First-principles data

| Compound | Symmetry | System | Method | Energy relative to the unstrained cell [meV/atom] | Mean in-plane stress, positive in tension [GPa] |
|---|---|---|---|---|---|
| ordered ScGa₀.₅Al₀.₅O₃ | R3, no. 146 | -1.5% isotropic strain within the (0001) plane | DFT-PBEsol | 6.679 | -6.614 |